Ca4Al2Si2O11 (C2, #5) was studied in DFT-HSE06, where its calculated direct band gap equals 6.62 eV.
Ag2GaAlSe4 (I-4, #82) was studied in the study of doping limits (r2SCAN+rVV10, against HSE06's band edges), where its CBM energy minus n-type Fermi-level pinning energy equals 0.67 eV and its p-type Fermi level limit above E_v equals -0.16 eV.
Within r2SCAN+rVV10, patronite vanadium tetrasulphide(11-1) surface is found to have an ionization energy of 5.30 eV.
Within DFT-PBEsol, CaPtGe (Pnma, #62) is found to have a formation enthalpy of -0.93 eV/atom.
Sc5Si4 (Cmce, #64) was studied in DFT-r2SCAN, where its shear modulus equals 35 GPa and its tensile modulus equals 94 GPa.
HeBa3In2O6 (I4/mmm, #139) was studied in r2SCAN+rVV10, where its total magnetic moment per atom equals 0.00 μB per atom.
anti-Ruddlesden-Popper Ca4Sb2O (I4/mmm) was studied in r2SCAN+rVV10, where its formation enthalpy equals -1.88 eV/atom.
NaTaS2 (P6_3/mmc, #194) was studied in DD-RSH-CAM with spin-orbit coupling, where its calculated excess of the smallest direct bandgap over the fundamental bandgap at the DD-RSH-CAM level equals 0.87 eV.
Within RPA, on RPBE's structures, A15 Nb3Te(110) surface (sites: 1) is found to have an OH adsorption energy (RPA) of -1.73 eV.
Within DFT-HSE06, potassium metatitanate (Cmcm, #63) is found to have a calculated VBM–CBM gap of 5.28 eV.
CuMgVO4 (Cmcm, #63) was studied in DFT-r2SCAN, where its mean atomic volume equals 11.0 Å³ per atom.
Within r2SCAN+U, manganese(II) metasilicate(110) surface (P2_1/c, #14) is found to have an ionization energy of 6.14 eV.
Within DFT-HSE06, AuAl16Ti7O40 (Fmm2, #42) is found to have a calculated VBM–CBM gap of 1.90 eV.
Within the study of a defect (r2SCAN, against HSE06's band edges), As incorporated on the Mo sublattice in YMoN3 (C2/c, #15) is found to have an E_f(defect) at E_F = (E_V + E_C)/2 for the most favorable chemical potentials of 2.48 eV and a defect formation energy E_f (most stable site, E_F at mid-gap, growth conditions favoring the defect) of 2.48 eV.
Within DFT-r2SCAN, Ba2SrMoO6 (C2/m, #12) is found to have a shear modulus of 35 GPa and a tensile modulus of 96 GPa.
Within DFT-PBEsol, Ta5Mo4Co (P4/mmm, #123) is found to have a total magnetic moment per atom of 0.00 μB per atom.